Simulation summary

crystal; space group; measured; method; result
LaF3; P63/mmc; LaF3 (P-3c1): density = 5.99 g/cm³; GGA-PBEsol; density 6.05 g/cm^3
Nb₂Zr; P-3m1, trigonal; -; r²SCAN; "density 7.85 g/cm^3; ΔE vs. competing phases 71 meV/atom; atomisation energy per atom 6.11 eV per atom; DOS at the Fermi level 1.23 per eV per atom"